formula	space group	system	method	result
silver gallium oxide	P6_3/mmc, #194	in the AgAlO2 lattice	GGA-PBEsol	low-frequency dielectric constant 11.6
rock salt vanadium monohydride	-	-	GGA-PBE	volume per atom 7.7 Å³/atom
BaMn4InO7	Cmc21	-	PBE+U	maximum site-projected spin moment 4.460 μ_B
Mg3ZnO4	P-43m	-	PET-OMat-S (machine-learned potential)	volume per atom 12.3 Å³/atom
ScMn5Sn2C2	I4/mmm, #139	biaxial ε∥ = -1.5%, (110) plane	GGA-PBE	unit cell dimension a 5.770 Å; cell parameter along the c axis 8.446 Å; crystal density 6.867 g/cm^3; mean NN distance 2.218 Å; distance from manganese to the closest atom in its first coordination shell 2.008 Å; maximum first-shell bond length around manganese 2.076 Å
breithauptite (nickel antimonide)	P6_3/mmc, #194	biaxial ε∥ = +0.75%, (0001) plane	GGA-PBE	strain along the (0001) plane normal -0.635 %
β-lithium sulfate	P2_1/c, #14	-2.25% uniaxial deformation along [010], cell otherwise fixed	r2SCAN meta-GGA	mean NN distance 1.600 Å; distance from sulfur to the closest atom in its first coordination shell 1.477 Å; maximum first-shell bond length around sulfur 1.482 Å
BiSbSe2Te	-	nanosheet, both in-plane lattice constants changed by +2.25%	GGA-PBEsol	lowest zone-center optical phonon frequency (negative if imaginary) 46.43 1/cm